- bare Ru(0001) surface, reaction [C7H5O2]* + Ru(tmm)(CO)3 → [C7H5O2]Ru(tmm)(CO)2* + CO (Ru(tmm)(CO)3 = tricarbonyl(trimethylenemethane)ruthenium) at a full inhibitor layer of benzoic acid (bound by PhCOOH → C7H5O2* + ½ H2; 1.9 per nm²), supercell area of 1.57 nm²: rev-vdW-DF2//r²SCAN+rVV10 (remark: not checked against measurements; an unconfirmed saddle) E$_{TS}$ relative to the separated reactants 1.32 eV, activation barrier relative to the adsorbed state 1.86 eV
- bare Cu(111) surface, reaction Ru(dmpd)2 → C14H21Ru* + H* (by C-H scission; Ru(dmpd)2 = bis(2,4-dimethylpentadienyl)ruthenium) at a full inhibitor layer of aniline (bound by aniline → C6H6N* + ½ H2; 5.4 per nm²), supercell area of 1.48 nm²: r²SCAN+rVV10 (remark: not checked against measurements; a surface atom is drawn up, over an unknown barrier; from a constrained structure, not a true saddle) E$_{TS}$ relative to the separated reactants 3.34 eV, activation barrier relative to the adsorbed state 3.86 eV, increase in TS energy caused by the inhibitor, relative to the uninhibited surface, each at its best site 3.33 eV